DFT results

crystal	symmetry	case	experimental value	method	remark	formation energy [eV/atom]
InS	P63/mmc	NiAs-type before relaxation	InS (Pnnm): formation enthalpy = -138.1 kJ/mol (298.15 K)	r2SCAN+rVV10	doubtful: it includes the strain energy of another functional's geometry	-0.55
BiSbSeTe2	C2/m	C2/m site ordering, fraction of unlike pairs = 67%	-	PET-OMAD-S+D3(BJ) (machine-learned potential)	-	-0.24
KNbH3	Pm-3m	-	-	RPBE	doubtful: it includes the strain energy of another functional's geometry	0.33
In3GaSe2S2	R3m	-	-	r2SCAN+D3(BJ)	-	-0.68
ordered MoS1.5Se0.5	P-3m1	P-3m1 site ordering, fraction of unlike pairs = 20%	-	r2SCAN+rVV10	doubtful: it includes the strain energy of another functional's geometry	-0.97
h-BN-type MgO	-	-	MgO (Fm-3m): formation enthalpy = -601 kJ/mol (298 K)	rSCAN	-	-3.00
F10Mg2MnSr2	C2/m	-	-	PBE+U	-	-3.77
BaNb2O6Pb	P4/mmm	-	-	MACE-MPA-0 (machine-learned potential)	-	-2.50
AsBaSr	Imm2	-	-	PBE	-	-0.82
TlAlPAs	Pmn21	-	-	PET-OMat-S (machine-learned potential)	-	-0.16
Al2Cl6CsRb	F-43m	-	-	PBEsol	-	-1.57
CdMgSSe	P3m1	-	-	LDA	doubtful: it includes the strain energy of another functional's geometry	-0.93
ordered Cs0.5Rb0.5Br	P-3m1	-	-	MACE-MPA-0 (machine-learned potential)	-	-1.88
C3GeSi4	P-4m2	-	-	PBE	doubtful: it includes the strain energy of another functional's geometry	0.11
zinc-blende BaS	-	-	BaS (NaCl type, Fm-3m): formation enthalpy = -443.5 kJ/mol (298 K)	PBEsol	-	-1.86
CsCl-type TiZn	-	-	-	PBEsol	-	-0.21